DFT results

Within r2SCAN meta-GGA, an O atom (bonded to 1 In, 2 Ga and 1 Zn; 3.92 Å from the defect) at interstitial H (charge -1; as a hydroxyl; nearest metals Ga at 2.4 Å, In at 2.6 Å, In at 2.6 Å, Zn at 3.0 Å and Ga at 3.2 Å) in amorphous InGaZnO4 cooled from the melt at 270 K/ps (remark: not checked against measurements; a learned potential made the glass; it may ionize in a larger cell; metals trap two of the electrons, and in HSE06 such forms are almost never as stable as charge +1; includes a lasting rearrangement of the glass; without the cell's charged background, about 0.2 eV higher per unit of positive charge; with the core hole its sign may differ) is found to have an initial-state O 1s core-level binding energy shift relative to the O average in the defect-free film of 0.51 eV and an initial-state oxygen 1s core-electron binding energy minus that of the same atom without the defect of 0.21 eV.